DFT results

Li₂BiNbO₆ (space group Fm-3m) was studied in WC (remark: doubtful), where its orientationally averaged effective hole mass (harmonic average) equals 1.610 mₑ.
Within DFT-LDA, YSc₂Ga₂N₅ (space group Imm2) (ε_[001] = +1.6%, uniaxial) is found to have an orientationally averaged effective hole mass (harmonic average) of 0.433 mₑ, an E(ε) − E(0) of 2.458 meV per atom and a σ_uniaxial (tensile > 0) of 4.190 GPa.
Within mBJ, CdZn6O7 (space group Imm2) is found to have an orientationally averaged effective hole mass (harmonic average) of 0.902 mₑ.
NaMgBO₃ (space group C2/c) was studied in DFT-LDA (remark: doubtful), where its orientationally averaged effective hole mass (harmonic average) equals 1.595 mₑ.